Relaxed structures from a DFT study of interstitial F at the coincidence interface of Al3Sc(111) with N-terminated wurtzite AlN(000-1)

They can include metastable forms and reference structures, such as a clean host or a free molecule. Learned potentials proposed many of the starting structures, and made any amorphous part.

A periodic cell (Al133FN52Sc27), relaxed in r2SCAN with the first 42 atoms held:
213
Lattice="11.5584 0 0 -5.7792 10.0099 0 0.4357 -1.8215 26.6868" pbc="T T T"
Al 9.463 2.091 21.524
N 1.896 -0.734 21.646
N 5.02 0.044 21.645
N 8.093 0.797 21.587
N -0.288 1.554 21.588
N 5.932 3.157 21.632
N -2.54 3.924 21.591
N 0.586 4.606 21.641
N 3.678 5.422 21.628
N -1.651 6.96 21.646
N 4.521 8.515 21.634
N 2.839 2.342 21.706
N 6.767 6.238 21.708
N 1.432 7.695 21.701
Al 0.093 -0.245 22.242
Al 3.24 0.523 22.241
Al 6.345 1.363 22.238
Al 4.173 3.673 22.249
Al -1.172 5.153 22.244
Al 1.919 5.875 22.246
Al 4.947 6.727 22.242
Al -3.413 7.491 22.241
Al -0.34 8.261 22.237
Al 8.54 -0.987 22.253
Al 1.031 2.829 22.266
Al 7.252 4.425 22.26
Al 2.216 -0.417 24.783
Al 5.123 -0.433 24.786
Al 5.075 4.538 24.823
Al 2.209 4.629 24.821
Al -2.12 7.066 24.789
Al 3.72 7.064 24.816
Al 8.05 -0.421 24.884
Al 10.939 -0.405 24.853
Al 6.552 2.018 24.858
Al 0.74 2.106 24.886
Sc 3.612 2.074 24.883
Al 7.989 4.525 24.888
Al -0.712 4.599 24.859
Sc 6.587 7.032 24.88
Sc 0.801 7.121 24.885
Sc 9.444 2.069 24.973
Al 3.242 2.222 0.533
Al 4.681 4.717 0.518
Al 1.78 4.755 0.536
Al 0.335 7.242 0.518
Al 6.113 7.214 0.536
Al -3.982 9.746 0.53
Al -1.109 9.738 0.53
Al 1.821 9.736 0.533
Al 4.698 9.744 0.517
Sc 6.136 2.197 0.574
Al 9.038 2.221 0.574
Sc 0.373 2.254 0.575
Al 7.554 4.717 0.574
Al -1.102 4.754 0.573
Sc -2.575 7.244 0.574
Sc 3.239 7.235 0.573
Al 0.358 0.569 2.915
Sc 3.242 0.569 2.905
Al 6.138 0.562 2.908
Sc 9.031 0.558 2.912
Al -1.089 3.074 2.94
Al 1.798 3.075 2.913
Al 4.688 3.062 2.915
Al 7.579 3.062 2.94
Al -2.545 5.566 2.936
Sc 0.356 5.582 2.909
Al 3.241 5.57 2.915
Sc 6.12 5.565 2.913
Al -3.99 8.072 2.908
Al -1.098 8.075 2.908
Al 1.805 8.074 2.91
Al 4.686 8.067 2.916
Sc 0.371 8.911 5.244
Al 1.795 1.409 5.273
Al 4.703 1.408 5.271
Al 7.593 1.393 5.29
Al 10.469 1.397 5.293
Al 0.363 3.923 5.289
Sc 3.245 3.907 5.267
Al 6.131 3.913 5.301
Sc 9.025 3.909 5.339
Al -1.078 6.407 5.278
Al 1.815 6.409 5.279
Al 4.691 6.405 5.293
Al 7.564 6.403 5.281
Al -2.531 8.905 5.259
Al 3.252 8.908 5.29
Sc 6.135 8.903 5.264
Al 4.646 -0.263 7.584
Al 1.826 -0.216 7.623
Al 10.475 -0.237 7.648
Al 3.276 2.195 7.649
Sc 0.357 2.298 7.638
Sc -2.575 7.21 7.604
Al 0.36 7.213 7.597
Al 7.543 -0.298 7.666
Sc 6.185 2.214 7.656
Al 9.029 2.225 7.705
Al -1.087 4.747 7.716
Al 1.843 4.724 7.678
Al 4.713 4.723 7.666
Al 7.572 4.745 7.718
Sc 3.261 7.237 7.676
Al 6.137 7.281 7.679
Al -1.114 8.095 9.718
Al 0.47 0.692 9.875
Al 4.731 2.921 9.909
Al 5.914 0.399 9.995
Al 2.043 2.998 10.018
Al 1.75 8.022 10.008
Al 4.689 8.183 10.019
Al -4.032 8.356 9.954
Sc 8.893 0.557 10.086
Al -1.1 3.046 10.115
Al 7.585 3.083 10.13
Sc 0.401 5.498 10.107
Al 3.334 5.543 10.053
Sc 6.201 5.69 10.129
Al -2.509 5.626 10.178
Sc 3.209 0.57 11.964
Sc 0.036 8.442 12.24
Sc 0.034 -0.482 12.297
Al 6.351 1.571 12.339
Sc 3.835 3.847 12.308
F -2.057 8.382 12.328
Al 9.33 2.198 12.439
Al 0.805 2.727 12.351
Al 7.428 4.416 12.446
Al -1.251 4.85 12.424
Al 1.95 6.224 12.437
Al -3.618 7.316 12.368
Al 2.994 8.855 12.448
Al 4.782 6.677 12.455
N 3.222 0.541 14.174
N 6.358 1.332 14.291
N 0.969 2.853 14.301
N -1.21 5.16 14.333
N -3.468 7.416 14.29
N 8.565 -0.981 14.403
N 0.11 -0.24 14.383
N 9.438 2.067 14.371
N 4.092 3.632 14.366
N 7.224 4.396 14.365
N 1.893 5.932 14.375
N 4.992 6.688 14.403
N -0.292 8.258 14.353
Al 1.914 -0.751 14.806
Al 4.993 0.046 14.808
Al 2.765 2.308 14.805
Al 5.875 3.122 14.848
Al -1.643 6.972 14.829
Al 8.114 0.798 14.886
Al -0.345 1.553 14.874
Al -2.551 3.874 14.874
Al 0.568 4.654 14.853
Al 3.657 5.424 14.912
Al 6.761 6.178 14.885
Al 1.455 7.735 14.889
Al 4.555 8.487 14.898
N 1.919 -0.749 16.726
N 4.997 0.048 16.727
N 2.776 2.319 16.722
N -1.664 6.963 16.741
N 8.114 0.811 16.813
N -0.336 1.573 16.8
N 5.893 3.115 16.756
N -2.547 3.875 16.803
N 0.567 4.643 16.76
N 3.666 5.416 16.804
N 6.784 6.197 16.777
N 1.448 7.724 16.786
N 4.558 8.492 16.795
Al 8.556 -1.013 17.302
Al 0.134 -0.248 17.267
Al 3.227 0.542 17.29
Al 6.316 1.326 17.288
Al 9.452 2.086 17.341
Al 1.025 2.854 17.287
Al 4.106 3.609 17.283
Al 7.215 4.406 17.293
Al -1.201 5.178 17.283
Al 1.888 5.933 17.314
Al 5.007 6.699 17.317
Al -3.433 7.47 17.297
Al -0.331 8.255 17.274
N 8.542 -1.024 19.201
N 0.136 -0.255 19.175
N 3.227 0.546 19.199
N 6.31 1.326 19.184
N 1.054 2.851 19.188
N 4.122 3.618 19.194
N 7.214 4.431 19.194
N -1.19 5.19 19.183
N 1.89 5.927 19.213
N 5.005 6.708 19.216
N -3.433 7.473 19.205
N -0.328 8.256 19.193
N 9.459 2.088 19.336
Al 1.906 -0.747 19.744
Al 4.998 0.033 19.743
Al 8.04 0.736 19.683
Al -0.217 1.535 19.681
Al 5.899 3.133 19.741
Al -2.568 3.992 19.685
Al 0.578 4.636 19.748
Al 3.673 5.416 19.734
Al -1.651 6.976 19.742
Al 4.55 8.499 19.739
Al 2.822 2.341 19.773
Al 6.771 6.221 19.773
Al 1.433 7.705 19.765

A periodic cell (Al133FN52Sc27), relaxed in r2SCAN with the first 42 atoms held:
213
Lattice="11.5584 0 0 -5.7792 10.0099 0 0.4357 -1.8215 26.6868" pbc="T T T"
Al 9.463 2.091 21.524
N 1.896 -0.734 21.646
N 5.02 0.044 21.645
N 8.093 0.797 21.587
N -0.288 1.554 21.588
N 5.932 3.157 21.632
N -2.54 3.924 21.591
N 0.586 4.606 21.641
N 3.678 5.422 21.628
N -1.651 6.96 21.646
N 4.521 8.515 21.634
N 2.839 2.342 21.706
N 6.767 6.238 21.708
N 1.432 7.695 21.701
Al 0.093 -0.245 22.242
Al 3.24 0.523 22.241
Al 6.345 1.363 22.238
Al 4.173 3.673 22.249
Al -1.172 5.153 22.244
Al 1.919 5.875 22.246
Al 4.947 6.727 22.242
Al -3.413 7.491 22.241
Al -0.34 8.261 22.237
Al 8.54 -0.987 22.253
Al 1.031 2.829 22.266
Al 7.252 4.425 22.26
Al 2.216 -0.417 24.783
Al 5.123 -0.433 24.786
Al 5.075 4.538 24.823
Al 2.209 4.629 24.821
Al -2.12 7.066 24.789
Al 3.72 7.064 24.816
Al 8.05 -0.421 24.884
Al 10.939 -0.405 24.853
Al 6.552 2.018 24.858
Al 0.74 2.106 24.886
Sc 3.612 2.074 24.883
Al 7.989 4.525 24.888
Al -0.712 4.599 24.859
Sc 6.587 7.032 24.88
Sc 0.801 7.121 24.885
Sc 9.444 2.069 24.973
Al 3.226 2.218 0.531
Al 4.667 4.716 0.518
Al 1.762 4.753 0.535
Al 0.319 7.24 0.519
Al 6.098 7.211 0.536
Al -3.997 9.743 0.532
Al -1.124 9.734 0.531
Al 1.805 9.733 0.536
Al 4.682 9.741 0.517
Sc 6.121 2.193 0.571
Al 9.023 2.219 0.574
Sc 0.357 2.251 0.576
Al 7.539 4.714 0.571
Al -1.118 4.751 0.576
Sc -2.591 7.241 0.577
Sc 3.223 7.233 0.573
Al 0.33 0.563 2.917
Sc 3.213 0.559 2.906
Al 6.11 0.553 2.908
Sc 9.005 0.552 2.913
Al -1.115 3.067 2.942
Al 1.77 3.07 2.908
Al 4.661 3.056 2.908
Al 7.557 3.058 2.935
Al -2.571 5.564 2.941
Sc 0.327 5.577 2.913
Al 3.211 5.571 2.91
Sc 6.094 5.562 2.91
Al -4.015 8.065 2.914
Al -1.125 8.07 2.916
Al 1.776 8.069 2.917
Al 4.661 8.065 2.915
Sc 3.202 3.909 5.245
Al 1.753 1.401 5.272
Al 4.659 1.399 5.26
Al 7.557 1.383 5.28
Al 10.431 1.387 5.303
Al 0.322 3.913 5.291
Al 6.096 3.907 5.279
Sc 8.986 3.896 5.339
Al -1.12 6.402 5.291
Al 1.764 6.406 5.292
Al 4.646 6.412 5.28
Al 7.525 6.396 5.291
Al -2.573 8.895 5.275
Sc 0.326 8.905 5.263
Al 3.212 8.904 5.294
Sc 6.098 8.9 5.27
Al 4.599 -0.279 7.621
Al 3.227 2.188 7.586
Sc 6.146 2.207 7.604
Al 4.678 4.747 7.601
Sc -2.624 7.202 7.639
Al 0.292 7.223 7.647
Al 7.507 -0.294 7.678
Al 1.785 -0.227 7.653
Al 10.437 -0.247 7.668
Al 8.986 2.215 7.717
Sc 0.314 2.281 7.659
Al -1.118 4.739 7.707
Al 1.81 4.713 7.669
Al 7.535 4.727 7.717
Sc 3.204 7.245 7.678
Al 6.09 7.274 7.68
Al 4.648 3.021 9.723
Al 0.425 0.668 9.914
Al -1.297 8.106 9.876
Al 5.878 0.378 9.958
Al 2.02 2.956 9.999
Al 3.28 5.544 10.013
Al 1.675 8.011 10.016
Al -4.078 8.316 10.018
Sc 8.85 0.554 10.129
Al -1.143 3.056 10.137
Sc 0.392 5.457 10.084
Al -2.544 5.563 10.115
Sc 6.143 5.638 10.11
Al 4.636 8.159 10.057
Al 7.48 3.048 10.175
Sc 3.238 0.521 11.963
Sc 3.776 3.848 12.244
Sc 0.073 -0.566 12.32
F 4.89 2.075 12.344
Al 0.789 2.701 12.338
Al -3.229 7.36 12.333
Sc -0.048 8.317 12.284
Al 6.584 1.236 12.385
Al 7.532 4.517 12.422
Al -1.244 4.988 12.432
Al 1.942 6.217 12.434
Al 4.74 6.624 12.437
Al 9.348 2.232 12.453
Al 2.929 8.853 12.468
N 3.249 0.539 14.174
N 6.423 1.324 14.316
N 0.993 2.85 14.287
N 7.242 4.406 14.329
N -3.416 7.448 14.277
N 0.136 -0.245 14.388
N 9.47 2.075 14.377
N 4.098 3.656 14.358
N -1.186 5.158 14.362
N 1.898 5.933 14.38
N 5.017 6.705 14.375
N -0.3 8.251 14.36
N 2.813 9.022 14.425
Al 1.949 -0.741 14.81
Al 5.021 0.05 14.804
Al 2.792 2.32 14.805
Al 5.889 3.131 14.832
Al 6.79 6.199 14.847
Al -1.628 6.963 14.847
Al 8.16 0.797 14.916
Al -0.316 1.553 14.873
Al -2.534 3.878 14.873
Al 0.587 4.647 14.859
Al 3.674 5.428 14.897
Al 1.47 7.732 14.891
Al 4.577 8.486 14.912
N 1.937 -0.745 16.729
N 5.015 0.051 16.725
N 2.793 2.322 16.72
N 5.909 3.121 16.742
N 8.14 0.812 16.831
N -0.318 1.575 16.801
N -2.537 3.877 16.802
N 0.584 4.638 16.766
N 3.682 5.428 16.797
N 6.802 6.204 16.752
N -1.65 6.964 16.754
N 1.456 7.728 16.786
N 4.577 8.492 16.803
Al 8.572 -1.016 17.307
Al 0.151 -0.245 17.271
Al 3.244 0.546 17.29
Al 6.333 1.331 17.283
Al 9.471 2.091 17.349
Al 1.043 2.854 17.291
Al 4.122 3.618 17.273
Al 7.228 4.413 17.285
Al -1.187 5.176 17.283
Al 1.903 5.934 17.311
Al 5.026 6.699 17.314
Al -3.421 7.473 17.297
Al -0.32 8.258 17.28
N 8.55 -1.026 19.204
N 0.145 -0.252 19.177
N 3.237 0.547 19.199
N 6.318 1.33 19.181
N 1.063 2.851 19.192
N 4.131 3.621 19.188
N 7.221 4.435 19.189
N -1.182 5.189 19.184
N 1.899 5.928 19.212
N 5.016 6.707 19.214
N -3.428 7.474 19.205
N -0.32 8.258 19.197
N 9.468 2.091 19.339
Al 1.914 -0.745 19.744
Al 5.006 0.036 19.743
Al 8.047 0.737 19.68
Al -0.209 1.536 19.684
Al 5.906 3.135 19.739
Al -2.562 3.994 19.685
Al 0.586 4.637 19.747
Al 3.681 5.418 19.733
Al -1.644 6.976 19.741
Al 4.558 8.499 19.739
Al 2.831 2.343 19.773
Al 6.778 6.223 19.775
Al 1.44 7.705 19.767

A periodic cell (Al133FN52Sc27), relaxed in r2SCAN with the first 42 atoms held:
213
Lattice="11.5584 0 0 -5.7792 10.0099 0 0.4357 -1.8215 26.6868" pbc="T T T"
Al 9.463 2.091 21.524
N 1.896 -0.734 21.646
N 5.02 0.044 21.645
N 8.093 0.797 21.587
N -0.288 1.554 21.588
N 5.932 3.157 21.632
N -2.54 3.924 21.591
N 0.586 4.606 21.641
N 3.678 5.422 21.628
N -1.651 6.96 21.646
N 4.521 8.515 21.634
N 2.839 2.342 21.706
N 6.767 6.238 21.708
N 1.432 7.695 21.701
Al 0.093 -0.245 22.242
Al 3.24 0.523 22.241
Al 6.345 1.363 22.238
Al 4.173 3.673 22.249
Al -1.172 5.153 22.244
Al 1.919 5.875 22.246
Al 4.947 6.727 22.242
Al -3.413 7.491 22.241
Al -0.34 8.261 22.237
Al 8.54 -0.987 22.253
Al 1.031 2.829 22.266
Al 7.252 4.425 22.26
Al 2.216 -0.417 24.783
Al 5.123 -0.433 24.786
Al 5.075 4.538 24.823
Al 2.209 4.629 24.821
Al -2.12 7.066 24.789
Al 3.72 7.064 24.816
Al 8.05 -0.421 24.884
Al 10.939 -0.405 24.853
Al 6.552 2.018 24.858
Al 0.74 2.106 24.886
Sc 3.612 2.074 24.883
Al 7.989 4.525 24.888
Al -0.712 4.599 24.859
Sc 6.587 7.032 24.88
Sc 0.801 7.121 24.885
Sc 9.444 2.069 24.973
Al 3.237 2.208 0.531
Al 1.774 4.741 0.537
Al 4.676 4.703 0.518
Al 0.329 7.228 0.518
Al 6.108 7.198 0.534
Al -3.985 9.731 0.53
Al -1.113 9.722 0.532
Al 1.814 9.721 0.535
Al 4.691 9.729 0.516
Sc 0.368 2.24 0.573
Sc 6.131 2.182 0.574
Al 9.032 2.207 0.571
Al -1.108 4.739 0.576
Al 7.548 4.702 0.574
Sc -2.58 7.229 0.578
Sc 3.232 7.221 0.572
Al 0.348 0.543 2.909
Sc 3.236 0.539 2.905
Al 6.128 0.535 2.913
Sc 9.021 0.53 2.909
Al -1.1 3.05 2.936
Al 1.792 3.05 2.908
Al 4.68 3.034 2.914
Al 7.571 3.036 2.939
Al -2.552 5.545 2.942
Al 3.229 5.548 2.917
Sc 6.112 5.539 2.912
Sc 0.345 5.557 2.913
Al -3.997 8.043 2.909
Al -1.106 8.049 2.917
Al 1.79 8.048 2.915
Al 4.676 8.04 2.909
Sc 6.117 8.861 5.246
Al 1.783 1.368 5.26
Al 4.688 1.368 5.274
Al 7.581 1.352 5.289
Al 10.452 1.357 5.28
Al 0.348 3.886 5.28
Sc 3.228 3.873 5.262
Al 6.121 3.873 5.291
Sc 9.016 3.869 5.339
Al -1.091 6.373 5.302
Al 1.786 6.373 5.295
Al 4.673 6.369 5.289
Al 7.554 6.366 5.292
Al -2.545 8.862 5.272
Sc 0.347 8.874 5.268
Al 3.229 8.861 5.279
Al 1.816 -0.266 7.588
Al 4.628 -0.308 7.65
Al 10.432 -0.291 7.602
Sc 0.338 2.25 7.605
Al 3.264 2.154 7.619
Sc 6.178 2.168 7.635
Al 4.702 4.683 7.646
Al 7.536 -0.333 7.678
Al 9.021 2.192 7.715
Al -1.088 4.706 7.716
Al 1.824 4.679 7.677
Al 7.558 4.702 7.707
Sc -2.588 7.173 7.66
Al 0.321 7.195 7.666
Sc 3.225 7.192 7.676
Al 6.116 7.25 7.669
Al 0.375 0.542 9.725
Al 4.727 2.864 9.869
Al -1.252 8.078 9.915
Al 5.94 0.358 10.017
Al 2.056 2.933 9.957
Al 3.326 5.483 10.017
Al 4.662 8.108 10.013
Al -4.032 8.312 9.994
Sc 8.926 0.527 10.11
Al 7.553 3.047 10.112
Sc 0.416 5.421 10.126
Al -2.532 5.519 10.139
Sc 6.181 5.648 10.085
Al 1.721 7.975 10.052
Al -1.061 2.982 10.18
Sc 3.266 0.567 11.963
Sc 0.105 -0.632 12.252
F 1.102 1.206 12.343
Sc 3.931 3.834 12.284
Al -3.201 7.356 12.32
Sc 0.008 8.395 12.307
Al 6.353 1.547 12.353
Al 9.207 2.272 12.43
Al 0.961 3.09 12.382
Al 7.402 4.447 12.432
Al -1.285 4.977 12.447
Al 4.749 6.614 12.435
Al 2.999 8.841 12.448
Al 1.975 6.157 12.455
N 3.238 0.563 14.175
N 6.372 1.352 14.306
N 9.452 2.085 14.342
N 0.969 2.912 14.31
N -3.425 7.47 14.262
N 8.566 -0.976 14.396
N 0.114 -0.251 14.377
N 4.109 3.652 14.361
N 7.233 4.428 14.36
N -1.209 5.181 14.367
N 1.891 5.961 14.403
N 5.014 6.708 14.381
N -0.307 8.275 14.364
Al 1.926 -0.724 14.809
Al 4.996 0.075 14.809
Al 2.775 2.343 14.801
Al 5.89 3.147 14.85
Al -1.642 6.989 14.846
Al 8.129 0.81 14.879
Al -0.33 1.561 14.854
Al -2.546 3.891 14.874
Al 0.564 4.689 14.89
Al 3.669 5.441 14.898
Al 6.788 6.219 14.854
Al 1.461 7.752 14.905
Al 4.565 8.499 14.896
N 1.927 -0.732 16.727
N 5.003 0.064 16.729
N 2.781 2.336 16.718
N 8.126 0.823 16.807
N -0.33 1.586 16.785
N 5.901 3.133 16.756
N -2.543 3.885 16.803
N 0.569 4.661 16.784
N 3.675 5.433 16.797
N 6.797 6.221 16.758
N -1.66 6.98 16.754
N 1.447 7.744 16.794
N 4.559 8.501 16.795
Al 8.563 -1 17.305
Al 0.136 -0.236 17.26
Al 3.233 0.559 17.29
Al 6.326 1.34 17.283
Al 9.46 2.097 17.34
Al 1.029 2.866 17.287
Al 4.113 3.626 17.28
Al 7.221 4.426 17.286
Al -1.202 5.191 17.291
Al 1.897 5.949 17.316
Al 5.017 6.711 17.311
Al -3.429 7.489 17.301
Al -0.331 8.272 17.284
N 8.545 -1.016 19.202
N 0.138 -0.246 19.17
N 3.23 0.555 19.199
N 6.315 1.335 19.181
N 1.056 2.857 19.188
N 4.125 3.626 19.191
N 7.217 4.442 19.19
N -1.191 5.197 19.189
N 1.896 5.936 19.215
N 5.011 6.714 19.212
N -3.432 7.483 19.207
N -0.326 8.265 19.199
N 9.462 2.094 19.334
Al 1.908 -0.738 19.744
Al 5.001 0.043 19.743
Al 8.042 0.743 19.683
Al -0.214 1.541 19.682
Al 5.902 3.141 19.738
Al -2.567 3.998 19.685
Al 0.581 4.643 19.746
Al 3.678 5.424 19.734
Al -1.65 6.983 19.744
Al 4.553 8.505 19.737
Al 2.824 2.349 19.773
Al 6.774 6.229 19.775
Al 1.436 7.712 19.767

A periodic cell (Al133FN52Sc27), relaxed in r2SCAN with the first 42 atoms held:
213
Lattice="11.5584 0 0 -5.7792 10.0099 0 0.4357 -1.8215 26.6868" pbc="T T T"
Al 9.463 2.091 21.524
N 1.896 -0.734 21.646
N 5.02 0.044 21.645
N 8.093 0.797 21.587
N -0.288 1.554 21.588
N 5.932 3.157 21.632
N -2.54 3.924 21.591
N 0.586 4.606 21.641
N 3.678 5.422 21.628
N -1.651 6.96 21.646
N 4.521 8.515 21.634
N 2.839 2.342 21.706
N 6.767 6.238 21.708
N 1.432 7.695 21.701
Al 0.093 -0.245 22.242
Al 3.24 0.523 22.241
Al 6.345 1.363 22.238
Al 4.173 3.673 22.249
Al -1.172 5.153 22.244
Al 1.919 5.875 22.246
Al 4.947 6.727 22.242
Al -3.413 7.491 22.241
Al -0.34 8.261 22.237
Al 8.54 -0.987 22.253
Al 1.031 2.829 22.266
Al 7.252 4.425 22.26
Al 2.216 -0.417 24.783
Al 5.123 -0.433 24.786
Al 5.075 4.538 24.823
Al 2.209 4.629 24.821
Al -2.12 7.066 24.789
Al 3.72 7.064 24.816
Al 8.05 -0.421 24.884
Al 10.939 -0.405 24.853
Al 6.552 2.018 24.858
Al 0.74 2.106 24.886
Sc 3.612 2.074 24.883
Al 7.989 4.525 24.888
Al -0.712 4.599 24.859
Sc 6.587 7.032 24.88
Sc 0.801 7.121 24.885
Sc 9.444 2.069 24.973
Al 3.235 2.216 0.536
Al 1.773 4.749 0.538
Al 4.673 4.712 0.521
Al 0.328 7.237 0.521
Al 6.106 7.208 0.537
Al -3.988 9.74 0.535
Al -1.116 9.732 0.535
Al 1.812 9.73 0.536
Al 4.69 9.737 0.52
Sc 0.366 2.248 0.576
Sc 6.129 2.19 0.574
Al 9.031 2.214 0.573
Al -1.108 4.748 0.575
Al 7.546 4.712 0.574
Sc -2.582 7.238 0.578
Sc 3.231 7.23 0.576
Al 6.124 0.55 2.914
Sc 9.018 0.545 2.913
Al 0.345 0.559 2.919
Sc 3.23 0.555 2.914
Al -1.099 3.061 2.939
Al 1.788 3.064 2.914
Al 4.677 3.05 2.918
Al 7.565 3.05 2.938
Al -2.555 5.561 2.94
Sc 0.344 5.571 2.913
Al 3.227 5.563 2.921
Sc 6.108 5.556 2.913
Al -4.001 8.061 2.915
Al -1.11 8.064 2.919
Al 1.79 8.063 2.921
Al 4.674 8.057 2.92
Al 1.778 1.392 5.278
Al 4.682 1.391 5.278
Al 7.576 1.377 5.29
Al 10.451 1.381 5.293
Al 0.343 3.905 5.291
Sc 3.226 3.894 5.271
Al 6.116 3.895 5.29
Sc 9.009 3.89 5.332
Al -1.098 6.393 5.291
Al 1.788 6.396 5.297
Al 4.67 6.395 5.296
Al 7.55 6.388 5.292
Al -2.549 8.889 5.278
Sc 0.346 8.896 5.271
Al 3.231 8.891 5.296
Sc 6.118 8.89 5.273
Al 4.624 -0.281 7.645
Al 1.812 -0.238 7.649
Al 3.254 2.176 7.645
Sc 6.163 2.195 7.639
Sc 0.34 2.271 7.642
Al 4.694 4.709 7.648
Sc -2.593 7.2 7.642
Al 0.319 7.217 7.649
Al 7.526 -0.309 7.678
Al 10.457 -0.257 7.652
Al 9.01 2.22 7.697
Al -1.104 4.724 7.697
Al 1.828 4.703 7.678
Al 7.563 4.721 7.697
Sc 3.23 7.225 7.695
Al 6.115 7.271 7.679
Al 0.457 0.638 9.885
Al 4.689 2.906 9.878
Al -1.242 8.12 9.882
Al 5.922 0.395 10.019
Al 2.019 2.962 10.022
Al 3.301 5.509 10.05
Al 1.71 8.021 10.048
Al -4.037 8.309 10.019
Sc 8.898 0.548 10.075
Al -1.097 3.038 10.085
Al 7.545 3.051 10.081
Sc 0.397 5.465 10.073
Al -2.543 5.571 10.085
Sc 6.17 5.65 10.072
Al 4.68 8.146 10.053
Sc 3.238 0.55 11.979
Sc 0.109 -0.56 12.322
Sc 3.834 3.81 12.31
Al -3.123 7.4 12.338
Sc -0.019 8.415 12.308
Al 6.267 1.619 12.356
Al 9.57 1.902 12.434
Al 0.789 2.616 12.356
Al 7.021 4.39 12.425
Al -1.11 5.339 12.427
Al 1.93 6.208 12.421
Al 4.763 6.608 12.421
Al 2.997 8.866 12.432
F 9.017 3.88 12.589
N 3.236 0.547 14.171
N 6.366 1.333 14.306
N 0.989 2.857 14.301
N 7.201 4.422 14.34
N -1.175 5.19 14.344
N -3.429 7.463 14.277
N 0.135 -0.254 14.398
N 9.459 2.044 14.352
N 4.084 3.638 14.377
N 1.898 5.941 14.365
N 5.007 6.705 14.366
N -0.299 8.278 14.373
N 2.792 9.025 14.386
Al 1.94 -0.741 14.822
Al 5.001 0.067 14.82
Al 2.77 2.317 14.817
Al 5.872 3.131 14.845
Al -2.545 3.882 14.807
Al -1.633 6.987 14.845
Al 8.12 0.798 14.883
Al -0.323 1.547 14.87
Al 0.584 4.652 14.858
Al 3.667 5.435 14.897
Al 6.785 6.214 14.852
Al 1.465 7.738 14.89
Al 4.562 8.489 14.898
N 1.931 -0.74 16.736
N 5.001 0.056 16.735
N 2.784 2.322 16.729
N 8.123 0.813 16.808
N -0.327 1.577 16.797
N 5.899 3.123 16.753
N -2.543 3.88 16.76
N 0.578 4.645 16.762
N 3.675 5.429 16.793
N 6.795 6.213 16.754
N -1.657 6.971 16.752
N 1.452 7.73 16.783
N 4.562 8.495 16.791
Al 8.562 -1.008 17.304
Al 0.139 -0.243 17.266
Al 3.235 0.549 17.302
Al 6.324 1.334 17.285
Al 9.458 2.095 17.326
Al 1.032 2.857 17.289
Al 4.114 3.619 17.279
Al 7.226 4.416 17.273
Al -1.198 5.177 17.27
Al 1.896 5.937 17.313
Al 5.018 6.704 17.313
Al -3.426 7.478 17.3
Al -0.326 8.261 17.28
N 8.546 -1.021 19.201
N 0.138 -0.252 19.174
N 3.232 0.549 19.206
N 6.315 1.33 19.183
N 1.057 2.853 19.19
N 4.126 3.623 19.191
N 7.221 4.436 19.181
N -1.189 5.188 19.175
N 1.895 5.93 19.212
N 5.011 6.71 19.212
N -3.431 7.476 19.206
N -0.323 8.259 19.196
N 9.461 2.093 19.328
Al 1.909 -0.744 19.745
Al 5.003 0.037 19.744
Al 8.044 0.74 19.681
Al -0.216 1.538 19.679
Al 5.904 3.138 19.736
Al -2.565 3.994 19.685
Al 0.58 4.638 19.746
Al 3.678 5.42 19.734
Al -1.648 6.976 19.74
Al 4.553 8.501 19.739
Al 2.825 2.345 19.775
Al 6.776 6.223 19.773
Al 1.437 7.707 19.767
